Computed values

[r2SCAN] Al2In2P2AsSb [Pmm2, orthorhombic] (remark: doubtful: it includes the strain energy of another functional's geometry): E_f = -0.41 eV atom⁻¹
[PBEsol+D3] In4Se3S [P21, monoclinic]: ΔH_mix relative to InS (Pnnm) and InSe (Pnnm) = 5.264 meV per atom
[PBEsol] ScBi2FeO6 [R3, rhombohedral]: a-axis lattice constant = 5.644 Å, c lattice constant = 14.07 Å
[CHGNet 0.3.0 (machine-learned potential)] MnFe6 [C2/m, monoclinic]: atomic volume = 10.4 Å3/atom
[PBE+D3(BJ)] BiSbS2Te [Cm, monoclinic]: a-axis lattice constant = 7.065 Å, unit-cell edge length b = 4.079 Å, c lattice constant = 9.697 Å, volumetric mass density = 6.399 g/cm3, mean nearest-neighbour (NN) spacing = 2.799 Å, mean separation ⟨d⟩ between sulfur and its 3 closest neighbors = 2.720 Å
[PBE+D3(BJ)] BaZrTe6 [Amm2]: a-axis lattice constant = 4.308 Å, unit-cell edge length b = 4.324 Å, c lattice constant = 26.02 Å, volumetric mass density = 6.810 g/cm3, mean nearest-neighbour (NN) spacing = 3.085 Å, average layer-to-layer distance = 13.01 Å
[r2SCAN] AgSbTe2 [R-3m, rhombohedral], neutral V(Te) center, 28-atom supercell: average outward displacement of the defect's nearest neighbors = -0.135 Å, maximum host-atom displacement = 0.302 Å
[HSE06@PBE] Li2CdGeO4 [Pmn21]: theoretical band gap E_g = 4.16 eV